Simulation summary

At the DFT-r2SCAN level, a Pb atom occupying a Hf lattice site (Pb<sub>Hf</sub>) (site 2 of 3) in Hf<sub>3</sub>CN<sub>2</sub> (P-3m1) (5.56% Pb substitution) shows a DOS within ~0.4 eV of E<sub>F</sub> of 0.237 states/eV per atom. At the DFT-PBE level, PdAu (R-3m) (remark: doubtful) shows a DOS within ~0.4 eV of E<sub>F</sub> of 0.660 states/eV per atom.